Simulation summary

[RPBE ΔSCF on r2SCAN+rVV10 geometries] Ir(111) slab with a p(2×2) array of O adatoms in threefold fcc positions (¼ monolayer), surface Ir atom (bonded to 9 Ir, and to N of the adsorbate; 1.0 Å below the adsorbate-free surface's top heavy atom; one of 2 alike) beside intact adsorbed Ti(NMe2)4, surface coverage 0.98 nm⁻² (remark: its lab check passed, but had no case like this; partly dissociated, with a bond stretched by over 18%): Ir 4f7/2 core-level binding energy (CLBE, Fermi-level reference, aligned to one measured peak) = 60.46 eV, iridium 4f7/2 core-electron binding energy shift (ΔCEBE) from the same level in the substrate = -0.35 eV